First-principles data

formula; system; method; remark; result
(111) slab in vacuum with 5 cation layers cleaved from bulk cubic HfO2 (space group P-43m); at -3% biaxial strain, bare, held to its symmetry; r²SCAN+rVV10; "not checked against measurements; keeps its phase only while its symmetry is held"; "average bond length of 3-fold coordinated O at the positive polar surface 2.17 angstrom; ⟨q_Bader⟩ of O_3c at the positive polar surface -1.35 e; average bond length of 4-fold coordinated O at the positive polar surface 2.19 angstrom; ⟨q_Bader⟩ of O_4c at the positive polar surface -1.35 e"
a free-standing (-111) film of 5 cation layers cut from monoclinic (P21/c) Hf0.5Zr0.5O2; Hf and Zr in alternate planes, with 4 H2O taken up on each face per 44 Å² cell; r²SCAN+rVV10; "not checked against measurements; some molecules are loosely bound and turn easily; sensitive to the arrangement of H"; "avg. O bond length (O CN = 3, lower-E_vac side) 2.13 angstrom; average Bader charge of 3-fold cation-coordinated oxygen at the lower-vacuum-level surface -1.32 e; avg. O bond length (O CN = 4, lower-E_vac side) 2.18 angstrom; average Bader charge of 4-fold cation-coordinated oxygen at the lower-vacuum-level surface -1.35 e; average bond distance d_avg on the lower-vacuum-level face for OH coordinated by 1 cation 2.14 angstrom; average Bader charge q(OH) at sites with 1 nearest-neighbour cation on the face of lower vacuum level -0.69 e"
a free-standing (111) film of 5 cation layers cut from cubic (Fm-3m) ZrO2; with 2 H2O taken up on each face per 45 Å² cell; r²SCAN+rVV10; "not checked against measurements; the film left that phase as it relaxed, and what it became depends on the search; sensitive to the arrangement of H"; "avg. O bond length (O CN = 3, lower-E_vac side) 2.16 angstrom; average Bader charge of 3-fold cation-coordinated oxygen at the lower-vacuum-level surface -1.33 e; avg. O bond length (O CN = 4, lower-E_vac side) 2.25 angstrom; average Bader charge of 4-fold cation-coordinated oxygen at the lower-vacuum-level surface -1.34 e; average bond distance d_avg on the lower-vacuum-level face for OH coordinated by 1 cation 2.05 angstrom; average Bader charge q(OH) at sites with 1 nearest-neighbour cation on the face of lower vacuum level -0.67 e"